DFT results

Q: What does r2SCAN+rVV10 give for tetragonal bismuthyl bromide in P4/nmm?
A: The O NQCC (absolute value) is 0.381 MHz, the frequency of the uppermost O NQR line is 0.114 MHz, the EFG Vzz (Br) is -5.20 ×10²¹ V/m², the EFG asymmetry (Br) is 0.00, the Br NQCC (absolute value) is 38.8 MHz and the frequency of the uppermost Br NQR line is 19.4 MHz.

Q: What does DFT (r2SCAN) give for rhombohedral Sr₃SmRhO₆ (strontium samarium rhodium oxide) in R-3c?
A: The average Sr Bader charge is 1.58 e, the average Sm Bader charge is 2.02 e, the average Rh Bader charge is 1.18 e and the average O Bader charge is -1.33 e.

Task: estimate the r2SCAN+U result for monoclinic ZnNiF₄ (zinc nickel fluoride) in C2/c.
Answer: Zn–F nearest-neighbor distance 1.98 Å and Ni–F nearest-neighbor distance 2.00 Å

Task: estimate the r2SCAN+rVV10 result for monoclinic MgCdCl₄ (magnesium cadmium chloride) in C2/m.
Answer: m*h,b 1.9 m0, hole mass 14° off the ab-plane normal 2.3 m0 and hole mass 14° off the a-axis 4.7 m0

Q: What does r2SCAN+U give for monoclinic AsCCoNa₂O₇ in P2₁/m?
A: The electron effective mass is 1.20 m0.

Q: What does DFT (r2SCAN) give for rhombohedral SrMgCu₂ intermetallic in R-3m?
A: The formation enthalpy is -0.05 eV/atom.

Task: estimate the r2SCAN+U+rVV10 result for orthorhombic molybdenum(IV) fluoride in Fmmm.
Answer: largest sphere-integrated spin magnetic moment 1.03 Bohr magnetons

Task: estimate the DFT (r2SCAN) result for cubic MnPtZn₂ intermetallic in Fm-3m.
Answer: C_abs/V of a small sphere in water (400–700 nm) 26 μm²/μm³ and C_abs/V of a small sphere in water (700–1350 nm) 6.6 μm²/μm³

Q: What does r2SCAN+rVV10 give for orthorhombic Rb₂CoFeSe₄ (rubidium cobalt iron selenide) in Fddd?
A: The Se 4p PDOS per atom integrated over occupied states is 4.8 and the occupied Se 4p band centre relative to EF is -2.53 eV.

Task: estimate the DFT (r2SCAN) result for cubic ScCoCuGa intermetallic in F-43m.
Answer: average volume per atom 14.2 A^3/atom

Task: estimate the hybrid DFT (HSE06) result for Rb3Tm2BiS6 in C2/m (remark: 4f levels left out).
Answer: calculated bandgap energy 3.55 eV

Q: What does r2SCAN+rVV10 give for BaAl2Sb2 in R-3m?
A: The formation enthalpy is -0.58 eV/atom.

Task: estimate the DFT (r2SCAN) result for orthorhombic As₂P₂Zr₇ in Imm2.
Answer: imaginary part of the interband dielectric function at 0.5 eV 63, imaginary part of the interband dielectric function at 0.75 eV 46, imaginary part of the interband dielectric function at 1 eV 30, imaginary part of the interband dielectric function at 1.25 eV 25, imaginary part of the interband dielectric function at 1.5 eV 24 and imaginary part of the interband dielectric function at 2 eV 16

Task: estimate the DFT (r2SCAN) result for trigonal Ba₃Ga₂SnO₈ (barium gallium tin oxide) in P-3m1.
Answer: in-plane (ab) electron effective mass 0.35 m0 and effective mass of electrons along the crystallographic c axis 0.54 m0

Task: estimate the r2SCAN+U result for RbCeCr2O8 in C2/m.
Answer: energy above hull (E_hull) 59 meV/atom and density 3.34 g/cm^3

Q: What does DFT (r2SCAN) give for tetragonal RhPd₂Pt₉ intermetallic in P4/mmm?
A: The average Rh Bader charge is 0.33 e, the average Pd Bader charge is 0.18 e and the average Pt Bader charge is -0.08 e.